Calculated properties

| Compound | Space group | Functional | Enthalpy of formation [eV/atom] | measured |
|---|---|---|---|---|
| theta-aluminum(III) oxide | - | GGA-PBE | -3.01 | Al2O3 (rhombohedral, R-3c): formation enthalpy = -1675.7 kJ/mol (298 K) |
| Hf₃Si₃N₈ | Pm, monoclinic | PET-OMat-S (machine-learned potential) | -1.22 | - |
| WMoTe₄ | C2/m, monoclinic | rVV10 | -0.08 | - |
| SnTaTe₄ | P2/m, monoclinic | PBE+D3(BJ) | -0.21 | - |